Calculated properties

amorphous InGaZnO4, O atom (bonded to 2 In and 2 Zn; 3.17 Å from the defect) at an O vacancy holding two H (charge 0; as two H on metals; the missing O was bonded to 3 In and 1 Zn; nearest metals Zn at 1.9 Å, In at 2.2 Å, In at 2.2 Å, In at 2.3 Å and Zn at 3.0 Å) by DFT-r2SCAN (remark: not checked against measurements; a learned potential made the glass; with the core hole its sign may differ) → O 1s binding energy shift in the initial-state approximation, relative to the O mean in the pristine film 0.01 eV, initial-state chemical shift of the O 1s XPS binding energy from the same atom's defect-free value 0.09 eV
a-In–Ga–Zn–O with cation ratio In:Ga:Zn = 1:3:6, O atom (bonded to 1 Ga and 3 Zn; 3.18 Å from the defect) at interstitial H (charge -1; as a hydroxyl; nearest metals Ga at 2.4 Å, Zn at 2.5 Å, Zn at 2.6 Å, Zn at 2.7 Å and Ga at 2.9 Å) by DFT-r2SCAN (remark: not checked against measurements; a learned potential made the glass; metals trap two of the electrons, and in HSE06 such forms are almost never as stable as charge +1; includes a lasting rearrangement of the glass; without the cell's charged background, about 0.2 eV higher per unit of positive charge; with the core hole its sign may differ) → O 1s binding energy shift in the initial-state approximation, relative to the O mean in the pristine film 0.24 eV, initial-state chemical shift of the O 1s XPS binding energy from the same atom's defect-free value 0.25 eV
a-In–Ga–Zn–O with cation ratio In:Ga:Zn = 3:1:2, O atom (bonded to 3 In and 1 Zn; 2.86 Å from the defect) at interstitial H (charge -1; as H on metal; nearest metals Ga at 1.8 Å, In at 1.8 Å, Zn at 2.9 Å, In at 3.0 Å and In at 3.3 Å) by DFT-r2SCAN (remark: not checked against measurements; a learned potential made the glass; usually not the lowest form at this charge; without the cell's charged background, about 0.2 eV higher per unit of positive charge; with the core hole its sign may differ) → O 1s binding energy shift in the initial-state approximation, relative to the O mean in the pristine film 0.37 eV, initial-state chemical shift of the O 1s XPS binding energy from the same atom's defect-free value 0.10 eV
a-In–Ga–Zn–O with cation ratio In:Ga:Zn = 5:1:3, O atom (neighbours Ga at 1.85 Å (which has 4 O), Zn at 1.97 Å (4 O), In at 2.24 Å (6 O), Zn at 2.47 Å (4 O)), defect-free, quenched sample 2 by DFT-r2SCAN (remark: not checked against measurements; a learned potential made the glass) → O 1s binding energy shift in the initial-state approximation, relative to the O mean in the pristine film 0.41 eV
amorphous In-Ga-Zn oxide (In:Ga:Zn = 1:1:4), O atom (bonded to 4 Zn; 3.14 Å from the defect) at interstitial H (charge -1; as a hydroxyl; nearest metals Zn at 2.5 Å, Zn at 2.6 Å, In at 2.7 Å, In at 2.8 Å and Zn at 2.9 Å) by DFT-r2SCAN (remark: not checked against measurements; a learned potential made the glass; it may ionize in a larger cell; metals trap two of the electrons, and in HSE06 such forms are almost never as stable as charge +1; without the cell's charged background, about 0.2 eV higher per unit of positive charge; with the core hole its sign may differ) → O 1s binding energy shift in the initial-state approximation, relative to the O mean in the pristine film 0.14 eV, initial-state chemical shift of the O 1s XPS binding energy from the same atom's defect-free value -0.01 eV